formula  space group  system  functional  result
Ag1 Ge2 Sr2  C2/m  neutral C(i), 30-atom cell  hybrid DFT (HSE06)  density of states within about 0.4 eV of the Fermi energy 0.264 states/eV per atom
Ca2 N4 Sr1 W1  Pmn2_1  neutral V(N) (site 1 of 3), 32-atom cell, from the pure elements  DFT (r2SCAN)  formation enthalpy 3.70 eV